Simulation summary

[r²SCAN-D4//ωB97X-D3(BJ)] reactant complex of the gas-phase ligand exchange Co(tmeda)Cl2 + AlH(CH3)2 → CoH(tmeda)Cl + Al(CH3)2Cl, quartet; tmeda: tetramethylethylenediamine (remark: not checked against measurements): 298 K enthalpy referenced to the isolated reactants = -93.4 kJ mol⁻¹
[ωB97M-V//ωB97X-D3(BJ)] initial complex of SiHI2CH3 with Al(CH3)3 on the gas-phase ligand-exchange pathway to SiI2(CH3)2 + AlH(CH3)2, singlet (remark: not checked against measurements): 298 K enthalpy referenced to the isolated reactants = -27.6 kJ mol⁻¹
[r²SCAN-D4//ωB97X-D3(BJ)] encounter complex of the gas-phase protolysis Sc(N(CH3)2)3 + HCOOH → Sc(N(CH3)2)2(HCOO) + HN(CH3)2, singlet (remark: not checked against measurements): 298 K enthalpy referenced to the isolated reactants = -63.3 kJ mol⁻¹
[PW6B95-D3(BJ)//ωB97X-D3(BJ) (ωB97X-V for some structures)] the product complex of the gas-phase silylation Ni(dmap)2 + Si2H6 → Ni(SiH3)(dmap) + SiH3OCH(CH2N(CH3)2)(CH3), singlet; dmap: 1-dimethylamino-2-propoxide (remark: not checked against measurements; spin-contaminated): 298 K enthalpy referenced to the isolated reactants = -55.4 kJ mol⁻¹
[r²SCAN-D4//ωB97X-D3(BJ)] reactant complex of the gas-phase ligand exchange Ti(N(CH3)2)3Cp + Zn(C2H5)2 → Ti(N(CH3)2)2(C2H5)Cp + Zn(N(CH3)2)(C2H5), singlet (remark: not checked against measurements): 298 K enthalpy referenced to the isolated reactants = -34.1 kJ mol⁻¹
[PBE0-D3(BJ)//ωB97X-D3(BJ)] the reactant complex of the gas-phase abstraction BBr3 + GeH3 → BBr2 + GeH3Br, doublet (remark: not checked against measurements): 298 K enthalpy referenced to the isolated reactants = -47.9 kJ mol⁻¹
[ωB97M-V//ωB97X-D3(BJ)] the product complex of the gas-phase ligand exchange Co(acac)2 + SiH(CH3)3 → CoH(acac) + Si(CH3)3(OC(CH3)(CHC(CH3)(O))), quartet; acac: acetylacetonate (remark: not checked against measurements): 298 K enthalpy referenced to the isolated reactants = 46.9 kJ mol⁻¹
[ωB97M-V//ωB97X-D3(BJ)] reactant complex (RC) of the protolysis WCl2F3(g) + HF(g) → WClF4(g) + HCl(g), doublet (remark: not checked against measurements; strong spin-orbit coupling is left out): 298 K enthalpy referenced to the isolated reactants = -47.9 kJ mol⁻¹
[ωB97M-V//ωB97X-D3(BJ)] initial complex of CuI with SiH(CH3)3 on the gas-phase ligand-exchange pathway to CuH + SiI(CH3)3, singlet (remark: not checked against measurements): 298 K enthalpy referenced to the isolated reactants = -99.7 kJ mol⁻¹
[r²SCAN-D4//ωB97X-D3(BJ)] intermediate of the gas-phase protolysis ScCp3 + N2H4 → Sc(NH2NH)Cp2 + CpH, singlet, whose only reacting bonds are the old H-N and the new Sc-N (remark: not checked against measurements): 298 K enthalpy referenced to the isolated reactants = -37.8 kJ mol⁻¹
[PW6B95-D3(BJ)//ωB97X-D3(BJ)] reactant complex of the gas-phase addition Nb((CH3)3CN)(N(CH3)2)3 + N2H4 → Nb((CH3)3CNH)(N(CH3)2)3(NH2NH), singlet (remark: not checked against measurements): 298 K enthalpy referenced to the isolated reactants = -32.1 kJ mol⁻¹
[ωB97M-V//ωB97X-D3(BJ)] reactant complex of the gas-phase ligand exchange MoO2(acac)2 + SiH2Cl2 → MoO2(acac)Cl + SiH2ClOC(CH3)(CHC(CH3)(O)), singlet; acac: acetylacetonate (remark: not checked against measurements): 298 K enthalpy referenced to the isolated reactants = -28.4 kJ mol⁻¹